Simulation summary

Crystal & Symmetry & Case & Method & Result \\
\hline
Ge$_{9}$Sn$_{2}$Si & Cm, #8 & [001] axis strained uniaxially by +0.75% & DFT-LDA & maximum first-shell bond length around tin 2.603 angstrom; ⟨ε$_{⊥}$⟩ -0.176 % \\
Pt$_{3}$Cd$_{3}$SnSb & Pm, #6 & biaxially strained by -1% in the (100) plane & GGA-PBE & maximum first-shell bond length around tin 2.768 angstrom; strain perpendicular to the (100) plane 1.233 % \\
SnSi$_{3}$O$_{8}$ & P2/m, #10 & [001] axis strained uniaxially by -1.5% & GGA-PBEsol & maximum first-shell bond length around tin 2.066 angstrom; ⟨ε$_{⊥}$⟩ 0.510 % \\
SnSb & Pmna, #53 & biaxially strained by -1% in the (001) plane & GGA-PBEsol & maximum first-shell bond length around tin 3.168 angstrom; strain perpendicular to the (001) plane 1.186 % \\
Sn$_{4}$Ge$_{9}$Si$_{3}$ & Cm, #8 & biaxially strained by -1% in the (100) plane & GGA-PBE & maximum first-shell bond length around tin 2.791 angstrom; strain perpendicular to the (100) plane 0.408 % \\
Sn$_{2}$CSiO$_{8}$ & C2, #5 & biaxially strained by +2% in the (100) plane & GGA-PBE & maximum first-shell bond length around tin 2.017 angstrom; strain perpendicular to the (100) plane -1.667 % \\
SnSi$_{7}$ & P2$_{1}$/m, #11 & [001] axis strained uniaxially by +0.8% & DFT-LDA & maximum first-shell bond length around tin 2.683 angstrom; ⟨ε$_{⊥}$⟩ -0.215 % \\
Sr2ZrSnO6 & C2/m & -0.75% biaxial strain in the (001) plane & GGA-PBE & maximum first-shell bond length around tin 2.090 angstrom; strain perpendicular to the (001) plane 0.561 % \\
WRe$_{2}$SnTe$_{8}$ & Pm, #6 & under an applied pressure of 4 GPa & PBE+D3(BJ) & maximum first-shell bond length around tin 3.349 angstrom; dilatation ΔV/V -7.496 % \\
AuIn2Sn2 & C2/c & +1.2% uniaxial strain along [001] & GGA-PBE & maximum first-shell bond length around tin 3.127 angstrom; ⟨ε$_{⊥}$⟩ -0.447 % \\
Cu$_{2}$FeSnS$_{4}$ & Fmm2, #42 & - & GGA-PBEsol & maximum first-shell bond length around tin 2.485 angstrom \\
CoNi$_{3}$Cu$_{2}$Sn$_{2}$ & Pm, #6 & biaxially strained by +1.6% in the (010) plane & GGA-PBEsol & maximum first-shell bond length around tin 2.734 angstrom; strain perpendicular to the (010) plane -1.387 % \\
SnSiO$_{4}$ & Cmmm, #65 & - & GGA-PBE & maximum first-shell bond length around tin 2.103 angstrom \\
ZrSnO$_{4}$ & Cmmm, #65 & biaxially strained by -2% in the (010) plane & GGA-PBEsol & maximum first-shell bond length around tin 2.072 angstrom \\
Si7Ge4Sn3 & Cm & +1.2% biaxial strain in the (010) plane & GGA-PBE & maximum first-shell bond length around tin 2.834 angstrom; strain perpendicular to the (010) plane -0.523 % \\
CuSn$_{4}$ & Ccce, #68 & [010] axis strained uniaxially by -2% & GGA-PBEsol & maximum first-shell bond length around tin 3.313 angstrom \\
Sn4SSeTe2 & P2/m & +1.5% isotropic strain within the (001) plane & GGA-PBE & maximum first-shell bond length around tin 3.215 angstrom; strain perpendicular to the (001) plane -1.527 % \\
Sn$_{2}$Si$_{4}$C$_{5}$Ge & Pm, #6 & [100] axis strained uniaxially by -2.4% & r²SCAN & maximum first-shell bond length around tin 2.444 angstrom; ⟨ε$_{⊥}$⟩ 0.715 % \\
Sn$_{5}$Ge$_{3}$Si$_{2}$ & Cm, #8 & biaxially strained by +1% in the (001) plane & GGA-PBE & maximum first-shell bond length around tin 2.870 angstrom; strain perpendicular to the (001) plane -0.673 % \\
Cu6SnMoS8 & Pm & +1% biaxial strain in the (001) plane & GGA-PBEsol & maximum first-shell bond length around tin 2.437 angstrom; strain perpendicular to the (001) plane -1.142 % \\
BaPbSn$_{2}$O$_{6}$ & Pmm2, #25 & under an applied pressure of 8 GPa & GGA-PBE & maximum first-shell bond length around tin 2.074 angstrom; dilatation ΔV/V -5.445 % \\
alpha-WSnO$_{4}$ & - & - & r²SCAN & maximum first-shell bond length around tin 2.371 angstrom \\
GeSn$_{3}$Si$_{2}$N$_{8}$ & C2, #5 & biaxially strained by -1.5% in the (001) plane & GGA-PBEsol & maximum first-shell bond length around tin 2.072 angstrom; strain perpendicular to the (001) plane 0.678 % \\
Ag$_{10}$Cu$_{2}$Sn$_{3}$Sb & Pm, #6 & [010] axis strained uniaxially by +0.8% & r²SCAN & maximum first-shell bond length around tin 3.072 angstrom; ⟨ε$_{⊥}$⟩ -0.323 % \\